1. BiLaO2Te (I4mm), holes in the valence band: HSE06 + SOC highest power factor over relaxation time (300 K) 43 ×10¹⁰ W/(m K² s), highest power factor over relaxation time (600 K) 88 ×10¹⁰ W/(m K² s), highest power factor over relaxation time (900 K) 120 ×10¹⁰ W/(m K² s)
2. Cu2S5Sr2Zr (C2/m), electron transport: r2SCAN + SOC (remark: The undoped crystal's own electrons and holes change the coefficient by 10 μV/K or more up to 10¹⁹ per cm³ at 600 K and up to 10²⁰ at 900 K, and the second set's often at heavier doping and lower temperature too. Those values hang on the gap, and on giving electrons and holes the same relaxation time. r2SCAN usually makes a gap too narrow. HSE06 gives these bands a gap of 0.91 eV) highest power factor over relaxation time (with a coefficient of at least 100 microvolt per K, 300 K) 5.2 ×10¹⁰ W/(m K² s)
3. AlCuGeS4 (I-4), electron transport: r2SCAN + SOC highest power factor over relaxation time (with a coefficient of at least 100 microvolt per K, 300 K) 5.5 ×10¹⁰ W/(m K² s)
4. Ag2GeHgSe3Te (Cm), electron transport: HSE06 + SOC highest power factor over relaxation time (with a coefficient of at least 100 microvolt per K, 300 K) 0.88 ×10¹⁰ W/(m K² s), highest power factor over relaxation time (with a coefficient of at least 100 microvolt per K, 600 K) 3.0 ×10¹⁰ W/(m K² s), highest power factor over relaxation time (with a coefficient of at least 100 microvolt per K, 900 K) 7.9 ×10¹⁰ W/(m K² s)
5. BiCuSe2 (Pnma), electrons: HSE06 + SOC highest power factor over relaxation time (300 K) 24 ×10¹⁰ W/(m K² s), highest power factor over relaxation time (600 K) 51 ×10¹⁰ W/(m K² s), highest power factor over relaxation time (900 K) 69 ×10¹⁰ W/(m K² s)
6. Bi2O4Pd (P4/ncc), electron transport: r2SCAN + SOC (remark: The undoped crystal's own electrons and holes change the coefficient by 10 μV/K or more up to 10¹⁹ per cm³ at 300 K, up to 10²⁰ at 600 K and up to 10²⁰ at 900 K, and the second set's often at heavier doping and lower temperature too. Those values, of which some even have their sign reversed, hang on the gap, and on giving electrons and holes the same relaxation time. r2SCAN usually makes a gap too narrow. HSE06 gives these bands a gap of 1.43 eV) highest power factor over relaxation time (300 K) 6.7 ×10¹⁰ W/(m K² s), highest power factor over relaxation time (600 K) 19 ×10¹⁰ W/(m K² s), highest power factor over relaxation time (900 K) 30 ×10¹⁰ W/(m K² s)
7. PON (Cc), holes: HSE06 + SOC highest power factor over relaxation time (with a coefficient of at least 100 microvolt per K, 300 K) 9.1 ×10¹⁰ W/(m K² s)
8. Ba2S2SnTe2 (P2_1/m), electron transport: HSE06 + SOC highest power factor over relaxation time (300 K) 5.7 ×10¹⁰ W/(m K² s), highest power factor over relaxation time (600 K) 20 ×10¹⁰ W/(m K² s), highest power factor over relaxation time (900 K) 37 ×10¹⁰ W/(m K² s)